Computed values

formula  case  method  remark  result
HCOOH(ads) → COOH(ads) + H(ads) on Rh(211) with 1.7 nm⁻² of preadsorbed hexafluoroacetylacetonate  1.78 nm² cell, hfac: hexafluoroacetylacetonate  harmonic transition-state theory on r²SCAN+rVV10//rev-vdW-DF2  the same calculation in rev-vdW-DF2 missed its lab check on clean surfaces' barriers; the layer has a lower arrangement that the search missed; the search may have missed a lower arrangement of the layer; any barrier to entering the layer is left out; the saddle is mainly another motion than the bond's breaking; the slab's lower magnetic state isn't used  log10 of the reactive sticking coefficient at 300 °C, neglecting site blocking by the layer 0.0
surface reaction CH3CH2OH* → CH3CHOH* + H* over Ru(0001) in the presence of 2.5 adsorbed acac groups per nm²  1.59 nm² cell, acac: acetylacetonate  harmonic transition-state theory on rev-vdW-DF2  this method missed its lab check on clean surfaces' barriers; any barrier to entering the layer is left out  log10 of the reactive sticking coefficient at 300 °C, neglecting site blocking by the layer -4.5
dissociation of adsorbed CH3OH into adsorbed CH3O and H on C6H6-precovered Mo(110) (1.7 C6H6 per nm²)  1.75 nm² surface supercell  harmonic transition-state theory on RPBE//rev-vdW-DF2  any barrier to entering the layer is left out  log10 of the reactive sticking coefficient at 300 °C, neglecting site blocking by the layer -6.5
the reaction IrCl3* → IrCl2* + Cl* on Ir(111) precovered with 15.5 Zn per nm²  1.03 nm² cell  harmonic transition-state theory on RPBE//rev-vdW-DF2  may be too fast, as any rise to the separated fragments isn't counted  log10 of the reactive sticking probability at 300 °C 0.0